{"compound": "Lu3Zn4Si2", "space_group": "P-62m, No. 189", "method": "DFT-HSE06", "DOS within ~0.2 eV of EF [states/eV per atom]": 0.296, "arithmetic mean of the Voigt and Reuss shear moduli [GPa]": 68.89, "Young's modulus (Voigt–Reuss–Hill average) [GPa]": 164.0, "c11 [GPa]": 162.8, "c12 [GPa]": 41.90, "c13 [GPa]": 55.29}
{"compound": "Ba2MnSO6", "space_group": "P4/mmm", "method": "r²SCAN+rVV10", "remark": "not the ground state", "DOS within ~0.2 eV of EF [states/eV per atom]": 0.108, "spin polarization near the Fermi level [%]": 29.98, "max. atomic spin moment ms [μB]": 3.465}
{"compound": "Ta2Nb2CN3", "space_group": "Cm", "system": "-2% uniaxial strain along [100]", "method": "DFT-PBEsol", "DOS within ~0.2 eV of EF [states/eV per atom]": 0.310, "E_strained − E_unstrained [meV/atom]": 7.505, "uniaxial stress σ (positive in tension) [GPa]": -11.27}
{"compound": "WC-type RuB", "method": "PBEsol+SOC", "DOS within ~0.2 eV of EF [states/eV per atom]": 0.283}
{"compound": "Bi2PS", "space_group": "R-3m, No. 166", "method": "DFT (LDA)", "remark": "doubtful", "DOS within ~0.2 eV of EF [states/eV per atom]": 0.458}
{"compound": "Pt2S3", "space_group": "R-3m, No. 166", "system": "at 3 gigapascals", "method": "MVS", "DOS within ~0.2 eV of EF [states/eV per atom]": 0.206}
{"compound": "FeRhPtNi", "space_group": "Pmmm", "method": "AM05", "DOS within ~0.2 eV of EF [states/eV per atom]": 0.854, "average electron speed at the Fermi level [10⁵ m/s]": 3.274, "spin polarization near the Fermi level [%]": 7.54, "max. atomic spin moment ms [μB]": 3.007}
{"compound": "NaZnBiSb", "space_group": "I4/mmm, No. 139", "method": "DFT (LDA)", "remark": "doubtful: it relaxed to a cell whose proportions differ from the given one's by over 8%", "DOS within ~0.2 eV of EF [states/eV per atom]": 0.475}
{"compound": "CoPt2Ni6", "space_group": "C2/m, No. 12", "method": "DFT-PBEsol", "DOS within ~0.2 eV of EF [states/eV per atom]": 1.356, "spin polarization near the Fermi level [%]": -69.54, "max. atomic spin moment ms [μB]": 1.815}
{"compound": "In2GaP3", "space_group": "Immm, No. 71", "method": "DFT (LDA)", "DOS within ~0.2 eV of EF [states/eV per atom]": 0.554}
{"compound": "Mo5Ru3Ni2", "space_group": "Cm, No. 8", "system": "at 5 gigapascals", "method": "DFT-HSE06", "DOS within ~0.2 eV of EF [states/eV per atom]": 0.637}
{"compound": "Ba5AuZn4", "space_group": "P4/mmm", "method": "DFT (LDA)", "DOS within ~0.2 eV of EF [states/eV per atom]": 0.819}
{"compound": "Zr6AuBi2", "space_group": "P-62m, No. 189", "method": "r²SCAN-L", "DOS within ~0.2 eV of EF [states/eV per atom]": 0.673}
{"compound": "TaNb3Mo3Al", "space_group": "R3, No. 146", "system": "biaxially strained by -1.5% in the (11-20) plane", "method": "DFT-PBEsol", "DOS within ~0.2 eV of EF [states/eV per atom]": 0.594, "E_strained − E_unstrained [meV/atom]": 8.633, "avg. in-plane stress (+ = tension) [GPa]": -5.296}
{"compound": "PtSn4", "space_group": "Ccce, No. 68", "method": "MS-PBEl", "DOS within ~0.2 eV of EF [states/eV per atom]": 0.314}
{"compound": "Au2CuTiTe4", "space_group": "I-42m", "method": "r²SCAN+SOC", "DOS within ~0.2 eV of EF [states/eV per atom]": 0.693}
{"compound": "TaAgGa2", "space_group": "P4/mmm, No. 123", "system": "at the lattice parameters of TaCuGa2", "method": "DFT-PBEsol", "DOS within ~0.2 eV of EF [states/eV per atom]": 0.238, "average electron speed at the Fermi level [10⁵ m/s]": 7.343, "arithmetic mean of the Voigt and Reuss shear moduli [GPa]": 86.70, "Young's modulus (Voigt–Reuss–Hill average) [GPa]": 230.8, "c11 [GPa]": 319.9, "c12 [GPa]": 222.8}
{"compound": "Ge2Si2C", "space_group": "Imm2, No. 44", "system": "at 12 gigapascals", "method": "r²SCAN+rVV10", "DOS within ~0.2 eV of EF [states/eV per atom]": 0.081}
{"compound": "D019 WIr3", "space_group": "P63/mmc", "method": "HISS", "remark": "doubtful", "DOS within ~0.2 eV of EF [states/eV per atom]": 0.340}
{"compound": "NaHg", "space_group": "R-3m, No. 166", "method": "DFT (LDA)", "DOS within ~0.2 eV of EF [states/eV per atom]": 0.431, "average electron speed at the Fermi level [10⁵ m/s]": 9.398}
{"compound": "rocksalt TaC", "space_group": "Fm-3m, No. 225", "system": "under uniaxial strain of +1.6% in the [110] direction, other dimensions fixed", "method": "DFT-HSE06", "DOS within ~0.2 eV of EF [states/eV per atom]": 0.255, "average electron speed at the Fermi level [10⁵ m/s]": 11.76, "E_strained − E_unstrained [meV/atom]": 5.440, "uniaxial stress σ (positive in tension) [GPa]": 9.781}
{"compound": "Ba3Ni2O5", "space_group": "Cmmm, No. 65", "system": "at the lattice parameters of Sr3Ni2O5", "method": "DFT-PBEsol", "DOS within ~0.2 eV of EF [states/eV per atom]": 0.655, "spin polarization near the Fermi level [%]": -27.22, "max. atomic spin moment ms [μB]": 0.190}
{"compound": "tetragonal U3Si", "system": "biaxially strained by +2.4% in the (100) plane", "method": "GAM", "DOS within ~0.2 eV of EF [states/eV per atom]": 2.659}
{"compound": "MgPt4Ag", "space_group": "F-43m", "method": "PBEsol+U", "remark": "doubtful", "DOS within ~0.2 eV of EF [states/eV per atom]": 0.480}
{"compound": "NbCoNi2Al4", "space_group": "P4/mmm", "method": "WC", "DOS within ~0.2 eV of EF [states/eV per atom]": 0.437, "spin polarization near the Fermi level [%]": -6.59, "max. atomic spin moment ms [μB]": 0.784}
{"compound": "Al3PAs2", "space_group": "P-3m1, No. 164", "method": "DFT-r2SCAN", "DOS within ~0.2 eV of EF [states/eV per atom]": 0.315}
{"compound": "LaLuP2", "space_group": "R-3m, No. 166", "method": "rMS-RPBEl", "DOS within ~0.2 eV of EF [states/eV per atom]": 0.091}
{"compound": "BaV2PbO6", "space_group": "P4/mmm, No. 123", "method": "DFT-r2SCAN", "DOS within ~0.2 eV of EF [states/eV per atom]": 0.318, "spin polarization near the Fermi level [%]": 99.68, "max. atomic spin moment ms [μB]": 1.071}
{"compound": "Ti3Cr3C4", "space_group": "P3m1, No. 156", "method": "DFT-r2SCAN", "DOS within ~0.2 eV of EF [states/eV per atom]": 0.419, "spin polarization near the Fermi level [%]": 39.30, "max. atomic spin moment ms [μB]": 2.646}
{"compound": "RuNiAl2", "space_group": "P4/mmm", "system": "+3% biaxial strain in the (100) plane", "method": "DFT-PBEsol", "DOS within ~0.2 eV of EF [states/eV per atom]": 0.267, "average electron speed at the Fermi level [10⁵ m/s]": 5.619, "E_strained − E_unstrained [meV/atom]": 25.36, "avg. in-plane stress (+ = tension) [GPa]": 10.31}
{"compound": "Ba5Mg", "space_group": "C2/m, No. 12", "method": "r²SCAN+SOC", "DOS within ~0.2 eV of EF [states/eV per atom]": 1.463}
{"compound": "LaCuO3", "space_group": "Pm-3m, No. 221", "method": "MS-PBEl", "DOS within ~0.2 eV of EF [states/eV per atom]": 0.222}